rhombohedral Pt3NiBa8 in R-3m was studied in SevenNet-0 (machine-learned potential), where its ΔH_mix relative to Ba2Pt (R-3m) and Ba2Ni (R-3m) equals 1.311 meV per atom.